Simulation summary

Crystal, Case, Functional, Remark, Result
amorphous In-Ga-Zn oxide (In:Ga:Zn = 4:2:3), "O atom (bonded to 2 In and 2 Ga; to 2 In and 1 Ga without the defect; 3.29 Å from the defect) at interstitial H (charge -1; as a hydroxyl; nearest metals Ga at 2.4 Å, Zn at 2.6 Å, Zn at 2.8 Å, In at 2.9 Å and Ga at 3.0 Å)", HSE06 on r²SCAN geometries, "such values missed their lab check; a learned potential made the glass; metals trap two of the electrons, and in HSE06 such forms are almost never as stable as charge +1", electric quadrupole coupling constant C_Q of the O-17 nucleus -2.23 MHz
amorphous ternary oxide containing indium and zinc in a mole ratio of 5 to 1, "O atom (bonded to 4 In; 3.19 Å from the defect) at interstitial H (charge -1; as a hydroxyl; nearest metals In at 2.5 Å, In at 2.6 Å, In at 2.6 Å, In at 2.7 Å and In at 3.0 Å)", HSE06 on r²SCAN geometries, "such values missed their lab check; a learned potential made the glass; it may ionize in a larger cell; metals trap two of the electrons, and in HSE06 such forms are almost never as stable as charge +1; includes a lasting rearrangement of the glass", electric quadrupole coupling constant C_Q of the O-17 nucleus 2.62 MHz
amorphous InGaZnO4 with a low mass density of 5.53 g cm⁻³, "O atom (bonded to 2 In and 1 Ga; 2.58 Å from the defect) at interstitial H (charge -1; as a hydroxyl; nearest metals Ga at 2.3 Å, Zn at 2.6 Å, In at 2.8 Å, In at 2.8 Å and Zn at 2.9 Å)", HSE06 on r²SCAN geometries, "such values missed their lab check; a learned potential made the glass; it may ionize in a larger cell; metals trap two of the electrons, and in HSE06 such forms are almost never as stable as charge +1; includes a lasting rearrangement of the glass", electric quadrupole coupling constant C_Q of the O-17 nucleus 6.01 MHz
amorphous In-Ga-Zn-O (In:Ga:Zn = 3:1:2), "O atom (bonded to 1 Ga and 3 Zn; 3.57 Å from the defect) at interstitial H (charge -1; as a hydroxyl; nearest metals In at 2.7 Å, In at 2.8 Å, In at 2.8 Å, Ga at 2.9 Å and Zn at 3.3 Å)", r2SCAN, "such values missed their lab check; a learned potential made the glass; it may ionize in a larger cell; metals trap two of the electrons, and in HSE06 such forms are almost never as stable as charge +1", electric quadrupole coupling constant C_Q of the O-17 nucleus -2.43 MHz; electric-field-gradient (EFG) asymmetry η 0.15
amorphous In-Ga-Zn oxide (In:Ga:Zn = 5:1:6), "O atom (bonded to 3 Zn at 1.87 to 1.93 Å), defect-free, quenched sample 3", r²SCAN with semicore states, such values missed their lab check; a learned potential made the glass, electric quadrupole coupling constant C_Q of the O-17 nucleus -2.54 MHz
amorphous In-Ga-Zn-O (In:Ga:Zn = 2:1:1), "O atom (bonded to 2 In and 2 Zn at 2.00 to 2.19 Å), defect-free, quenched sample 4", LAK on r²SCAN geometries, such values missed their lab check; a learned potential made the glass, electric quadrupole coupling constant C_Q of the O-17 nucleus 2.90 MHz
glassy Ga2O3, "O atom (bonded to 3 Ga; 2.91 Å from the defect) at an O vacancy (charge +2; the missing O was bonded to 3 Ga; nearest metals Ga at 1.7 Å, Ga at 2.0 Å, Ga at 2.0 Å, Ga at 3.0 Å and Ga at 3.5 Å)", r2SCAN, such values missed their lab check; a learned potential made the glass; includes a lasting rearrangement of the glass, electric quadrupole coupling constant C_Q of the O-17 nucleus 6.48 MHz; electric-field-gradient (EFG) asymmetry η 0.57
amorphous In-Ga-Zn-O (In:Ga:Zn = 1:1:4), "O atom (bonded to 1 In, 1 Ga and 1 Zn; 3.73 Å from the defect) at an O vacancy (charge 0; the missing O was bonded to 1 In, 1 Ga and 1 Zn; nearest metals In at 1.9 Å, Zn at 2.0 Å, Ga at 2.0 Å, Zn at 3.2 Å and Zn at 3.3 Å)", LAK on r²SCAN geometries, such values missed their lab check; a learned potential made the glass; it may ionize in a larger cell, electric quadrupole coupling constant C_Q of the O-17 nucleus 4.83 MHz
amorphous In-Ga-Zn-O (In:Ga:Zn = 2:1:2), "O atom (bonded to 1 In and 2 Ga; 2.62 Å from the defect) at interstitial H (charge -1; as H on metal; nearest metals Ga at 1.7 Å, Ga at 1.8 Å, In at 2.7 Å, Zn at 3.0 Å and Ga at 3.3 Å)", HSE06 on r²SCAN geometries, such values missed their lab check; a learned potential made the glass; usually not the lowest form at this charge, electric quadrupole coupling constant C_Q of the O-17 nucleus 4.66 MHz
amorphous In-Ga-Zn-O (In:Ga:Zn = 4:1:1), "O atom (bonded to 2 Ga and 1 Zn at 1.81 to 1.95 Å), defect-free, quenched sample 2", LAK on r²SCAN geometries, such values missed their lab check; a learned potential made the glass, electric quadrupole coupling constant C_Q of the O-17 nucleus 4.96 MHz
amorphous ternary oxide containing indium and gallium in a mole ratio of 3 to 1, "O atom (bonded to 3 In; 2.70 Å from the defect) at an O vacancy holding one H (charge +1; as H on metal; the missing O was bonded to 4 In; nearest metals In at 2.1 Å, In at 2.2 Å, In at 2.3 Å, In at 3.0 Å and Ga at 3.3 Å)", LAK on r²SCAN geometries, such values missed their lab check; a learned potential made the glass, electric quadrupole coupling constant C_Q of the O-17 nucleus 4.62 MHz
amorphous ternary oxide containing gallium and zinc in a mole ratio of 5 to 1, "O atom (bonded to 2 Ga and 1 Zn at 1.84 to 2.10 Å), defect-free, quenched sample 2", LAK on r²SCAN geometries, such values missed their lab check; a learned potential made the glass, electric quadrupole coupling constant C_Q of the O-17 nucleus 4.90 MHz
amorphous ternary oxide containing gallium and zinc in a mole ratio of 2 to 1, "O atom (bonded to 2 Ga and 1 Zn; 3.36 Å from the defect) at an O vacancy (charge +2; the missing O was bonded to 3 Ga; nearest metals Ga at 2.4 Å, Ga at 2.5 Å, Ga at 2.6 Å, Ga at 2.8 Å and Zn at 3.0 Å)", HSE06 on r²SCAN geometries, such values missed their lab check; a learned potential made the glass; includes a lasting rearrangement of the glass, electric quadrupole coupling constant C_Q of the O-17 nucleus 5.17 MHz
amorphous In-Ga-Zn-O (In:Ga:Zn = 1:3:6), "O atom (bonded to 2 Ga and 1 Zn; 3.44 Å from the defect) at an O vacancy holding one H (charge -1; as H on metal; the missing O was bonded to 1 In and 2 Zn; nearest metals Zn at 1.8 Å, In at 2.1 Å, Zn at 2.8 Å, Zn at 2.8 Å and Zn at 3.0 Å)", HSE06 on r²SCAN geometries, "such values missed their lab check; a learned potential made the glass; it may ionize in a larger cell; metals trap two of the electrons, and in HSE06 such forms are almost never as stable as charge +1", electric quadrupole coupling constant C_Q of the O-17 nucleus 5.25 MHz
glassy In2O3, "O atom (bonded to 4 In; 3.28 Å from the defect) at an O vacancy (charge 0; the missing O was bonded to 4 In; nearest metals In at 1.6 Å, In at 1.8 Å, In at 2.2 Å, In at 2.5 Å and In at 3.6 Å)", LAK on r²SCAN geometries, such values missed their lab check; a learned potential made the glass, electric quadrupole coupling constant C_Q of the O-17 nucleus 3.35 MHz
amorphous ternary oxide containing indium and gallium in a mole ratio of 1 to 1, "O atom (bonded to 3 In and 1 Ga; 2.90 Å from the defect) at interstitial H (charge -1; as H on metal; nearest metals In at 1.8 Å, Ga at 2.7 Å, In at 2.8 Å, Ga at 2.9 Å and Ga at 3.1 Å)", HSE06 on r²SCAN geometries, such values missed their lab check; a learned potential made the glass; usually not the lowest form at this charge, electric quadrupole coupling constant C_Q of the O-17 nucleus -2.43 MHz